Simulation summary

α-cristobalite SiO2(101) with 4.9 single silanols per nm², band of the C-C stretch of CH3 bonded to C (mixed with the rock of CH3 bonded to C; bend of CH bonded to two C and Ru; one mode per cell) at the reacting site after the step O-H* + Ru(EtCp)(dmpd) → O-Ru(EtCp)* + Hdmpd (dmpd = 2,4-dimethylpentadienyl), 1.6 nm² cell by rev-vdW-DF2 (remark: the product may have lower forms) => mean bond distance of the stretching bonds 1.530 angstrom
(110)-oriented silicon with hydrogen surface termination outside the reaction site, band of the Si-H stretch of SiH bonded to Ge and two Si (one mode per cell) at the reacting site after the step SiH2Cl2(g) → SiH2Cl* + Cl* (at two bonded surface atoms (bare Ge and bare Ge)), A_cell = 1.3 nm² by PBEsol (remark: the product may have lower forms) => mean bond distance of the stretching bonds 1.505 angstrom